According to r2SCAN+rVV10, a freestanding (101)-oriented ZrO2 thin film 8 cation layers thick, cut from the ferroelectric orthorhombic Pca2_1 phase (P along c, 1 Cl⁻ added to the P+ surface and 1 H⁺ to the P− surface per 37 Å²) (remark: not checked against measurements) has a ⟨q_Bader⟩ of cations in cation layer 1 (numbered from the surface that P points to) of 2.60 e, a ⟨q_Bader⟩ of cations in cation layer 2 (numbered from the surface that P points to) of 2.67 e, a ⟨q_Bader⟩ of cations in cation layer 3 (numbered from the surface that P points to) of 2.68 e, a ⟨q_Bader⟩ of cations in cation layer 4 (numbered from the surface that P points to) of 2.68 e, a ⟨q_Bader⟩ of cations in cation layer 5 (numbered from the surface that P points to) of 2.68 e and a ⟨q_Bader⟩ of cations in cation layer 6 (numbered from the surface that P points to) of 2.68 e.